{"formula": "Mg3Y2Sc", "sg": "P4/mmm", "case": "(110) surface, 10.4 Å film", "xc": "LDA", "WF [eV]": 3.08}
{"formula": "IrRu₂Sc₃", "case": "(10-10) film, about 8 Å thick ({211} on the underlying cubic axes)", "xc": "r2SCAN", "WF [eV]": 3.69}
{"formula": "Rh₃Zr₂Hf", "case": "(001) film, about 15 Å thick (on the ordered crystal's own axes), with Ni for the outermost Rh", "xc": "OFR2", "WF [eV]": 3.47}
{"formula": "PdRh₄(001) surface", "sg": "Immm", "case": "20.2 Å film", "xc": "r2SCAN+D3(BJ)", "WF [eV]": 4.73}
{"formula": "Al₂AuSc₃(110) surface", "sg": "P4/mmm", "case": "4.8 Å film", "xc": "PBEsol", "WF [eV]": 3.47}
{"formula": "AlZnRhIr(110) surface", "sg": "F4̄3m", "case": "6.3 Å film", "xc": "OFR2", "WF [eV]": 4.80}
{"formula": "Y4ZnC2Bi", "sg": "P-6m2", "case": "(11-20) surface, 9.1 Å film", "xc": "LDA", "WF [eV]": 2.68}
{"formula": "CuSbS(010) surface", "sg": "Pnma", "case": "7.9 Å film", "xc": "SOGGA", "WF [eV]": 4.73}
{"formula": "Hf3Si", "sg": "I-4", "case": "(100) surface, 10.8 Å film", "xc": "PBEsol", "WF [eV]": 3.74}
{"formula": "SnSeTe", "case": "sheet", "xc": "LDA", "remark": "doubtful", "WF [eV]": 5.71}
{"formula": "Sn₆Co₄Ca(001) surface", "sg": "I4̄2m", "case": "4.6 Å film", "xc": "HSE06", "WF [eV]": 4.50}
{"formula": "CuPt₄Nb₅(110) surface", "sg": "P4/mmm", "case": "3.9 Å film", "xc": "r2SCAN", "WF [eV]": 4.20}
{"formula": "CuGe(112̄0) surface", "sg": "P6₃/mmc", "case": "11.3 Å film", "xc": "LDA", "WF [eV]": 4.73}
{"formula": "MnFe₂GeN(100) surface", "sg": "I4/mcm", "case": "5.1 Å film", "xc": "PBEsol", "remark": "not the ground state", "WF [eV]": 4.27}
{"formula": "Ni₂Rh₄Ti₂B(101) surface", "sg": "I4/mmm", "case": "17.7 Å film", "xc": "PBEsol", "WF [eV]": 5.31}
{"formula": "Fe2CoPt3", "sg": "Cmmm", "case": "(010) surface, 11.4 Å film", "xc": "PBEsol", "WF [eV]": 5.06}
{"formula": "NbF₄", "sg": "I4/mmm", "case": "sheet, 2 layers", "xc": "r2SCAN+D3(BJ)", "WF [eV]": 5.22}
{"formula": "Ir₂Cr", "case": "(001) film, about 8 Å thick ({0001} on the underlying hexagonal axes), with Pd for the outermost Ir", "xc": "r2SCAN", "remark": "doubtful", "WF [eV]": 4.70}
{"formula": "Ag₄Zr", "case": "(110) film, about 14 Å thick ({210} on the underlying cubic axes), with Au for the outermost Ag", "xc": "MVS", "WF [eV]": 4.67}
{"formula": "RuMn₅Nb₆(001) surface", "sg": "Immm", "case": "12.9 Å film", "xc": "PBEsol", "WF [eV]": 4.45}
{"formula": "La6In2N", "case": "(111) film, about 12 Å thick (on the ordered crystal's own axes), with Ga for the outermost In", "xc": "HSE03", "remark": "doubtful: this k-mesh is coarse for a metal", "WF [eV]": 3.03}
{"formula": "SnTaSe₄", "sg": "C2/m", "case": "sheet, 1 layer", "xc": "LDA", "remark": "doubtful", "WF [eV]": 5.54}
{"formula": "HfAu5", "sg": "Cmmm", "case": "(010) surface, 12.0 Å film", "xc": "vdW-DF-C09", "WF [eV]": 4.66}
{"formula": "Zr2PdAl", "case": "(110) film, about 11 Å thick, with Ga for the outermost Al", "xc": "HISS", "WF [eV]": 3.86}
{"formula": "Ag₂Pd(001) surface", "sg": "Pnma", "case": "18.1 Å film", "xc": "optB88-vdW", "WF [eV]": 4.86}
{"formula": "AuPd₅(100) surface", "sg": "C2/m", "case": "6.8 Å film", "xc": "PBEsol", "WF [eV]": 5.45}
{"formula": "Mo₃W₂Ta₃(100) surface", "sg": "Immm", "case": "8.0 Å film", "xc": "HSE06", "WF [eV]": 4.07}
{"formula": "Rh₄Ru(101̄1) surface", "sg": "R3̄m", "case": "4.6 Å film", "xc": "HSE06", "WF [eV]": 5.08}
{"formula": "Ga₂Ag₂MgSr(112̄0) surface", "sg": "P3̄m1", "case": "9.0 Å film", "xc": "mTASK", "WF [eV]": 3.17}
{"formula": "In₄PtSc₅(110) surface", "sg": "P4/mmm", "case": "9.2 Å film", "xc": "HSE06", "WF [eV]": 3.73}
{"formula": "Cu₅Sb(010) surface", "sg": "C2/m", "case": "3.7 Å film", "xc": "r2SCAN", "WF [eV]": 4.27}
{"formula": "RuTiP(101̄0) surface", "sg": "P6̄2m", "case": "10.7 Å film", "xc": "r2SCAN", "WF [eV]": 3.88}